At the HSE06 on r²SCAN geometries level, an In atom (bonded to 5 O at 2.08 to 2.30 Å) in non-crystalline In–Ga–Zn oxide with [In]:[Ga]:[Zn] = 1:3:2 (quenched structure 5, no defects) (remark: such values missed their lab check, which had only other elements; a learned potential made the glass; the sign means little, as η is near 1) shows a quadrupole coupling C_Q of ¹¹⁵In of -286 MHz.
According to DFT (r2SCAN), an In atom (bonded to 5 O; 3.08 Å from the defect) at interstitial H (charge -1; as H on metal; nearest metals In at 1.9 Å, In at 2.0 Å, Ga at 2.6 Å, Ga at 3.1 Å and In at 3.1 Å) in non-crystalline In–Ga–Zn oxide with [In]:[Ga]:[Zn] = 2:2:1 (remark: such values missed their lab check, which had only other elements; a learned potential made the glass; usually not the lowest form at this charge) has a quadrupole coupling C_Q of ¹¹⁵In of 291 MHz and a field-gradient asymmetry η of 0.32.
According to LAK on r²SCAN geometries, an In atom (bonded to 6 O; 3.93 Å from the defect) at interstitial H (charge +1; as a hydroxyl; nearest metals In at 2.6 Å, In at 2.7 Å, In at 2.8 Å, Ga at 2.9 Å and In at 3.5 Å) in amorphous indium gallium oxide with an atomic In:Ga ratio of 3:1 (remark: such values missed their lab check, which had only other elements; a learned potential made the glass) has a quadrupole coupling C_Q of ¹¹⁵In of -234 MHz.
According to DFT (r2SCAN), an In atom (bonded to 5 O; 3.54 Å from the defect) at an O vacancy holding two H (charge 0; as two H on metals; the missing O was bonded to 4 In; nearest metals In at 1.9 Å, In at 2.4 Å, In at 2.6 Å, In at 3.5 Å and In at 3.6 Å) in amorphous In-Ga-Zn oxide (In:Ga:Zn = 2:1:1) (remark: such values missed their lab check, which had only other elements; a learned potential made the glass; includes a lasting rearrangement of the glass) has a quadrupole coupling C_Q of ¹¹⁵In of -240 MHz and a field-gradient asymmetry η of 0.26.
According to HSE06 on r²SCAN geometries, an In atom (bonded to 4 O; to 5 O without the defect; 2.22 Å from the defect) at an O vacancy holding one H (charge +1; as H on metal; the missing O was bonded to 1 In, 1 Ga and 2 Zn; nearest metals Ga at 1.9 Å, In at 2.2 Å, Zn at 2.3 Å, Zn at 2.5 Å and Zn at 3.6 Å) in InGaZnO4 quenched into the amorphous state at 270 K ps⁻¹ (remark: such values missed their lab check, which had only other elements; a learned potential made the glass; includes a lasting rearrangement of the glass) has a quadrupole coupling C_Q of ¹¹⁵In of -332 MHz.
At the HSE06 on r²SCAN geometries level, an In atom (bonded to 5 O and 1 H; to 6 O without the defect; 2.04 Å from the defect) at an O vacancy holding two H (charge +2; as one H on metal and a hydroxyl; the missing O was bonded to 3 In; nearest metals In at 1.8 Å, In at 2.3 Å, In at 2.3 Å, In at 3.2 Å and In at 3.6 Å) in non-crystalline In–Ga–Zn oxide with [In]:[Ga]:[Zn] = 10:1:1 (remark: such values missed their lab check, which had only other elements; a learned potential made the glass) shows a quadrupole coupling C_Q of ¹¹⁵In of -169 MHz.
At the HSE06 on r²SCAN geometries level, an In atom (bonded to 6 O; 3.48 Å from the defect) at an O vacancy holding one H (charge +1; as H on metal; the missing O was bonded to 3 In; nearest metals In at 2.1 Å, In at 2.3 Å, In at 3.1 Å, In at 3.7 Å and In at 3.9 Å) in am-In2O3 (remark: such values missed their lab check, which had only other elements; a learned potential made the glass; includes a lasting rearrangement of the glass) shows a quadrupole coupling C_Q of ¹¹⁵In of -159 MHz.
According to HSE06 on r²SCAN geometries, an In atom (bonded to 5 O at 2.05 to 2.29 Å) in amorphous indium gallium oxide with an atomic In:Ga ratio of 1:1 (quenched structure 2, no defects) (remark: such values missed their lab check, which had only other elements; a learned potential made the glass; the sign means little, as η is near 1) has a quadrupole coupling C_Q of ¹¹⁵In of -270 MHz.